DFT results

When a short-circuited metal-ferroelectric-metal capacitor with (001)-oriented Pca21 Hf0.5Zr0.5O2 and RuAl(110) electrodes (8 cation planes thick, ordered alloy, CsCl-type RuAl strained to fit the film, abrupt single-domain model, polarization counted from cubic fluorite, with 1/2 O removed and 1/2 N added for each outermost cation at its top interface, polarized away from the top interface, at the interface that the polarization points away from) is calculated with r²SCAN+rVV10 (remark: not checked against measurements), the number of contacts from film O to electrode Al, normalized by interface area is 5.0 per nm², the closest O(film)···Al(electrode) contact is 1.85 angstrom, the mean contact distance between the film's oxygen and the electrode's aluminum atoms is 1.88 angstrom, the number of contacts from film N to electrode Al, normalized by interface area is 3.8 per nm², the closest N(film)···Al(electrode) contact is 1.88 angstrom and the mean contact distance between the film's nitrogen and the electrode's aluminum atoms is 1.89 angstrom.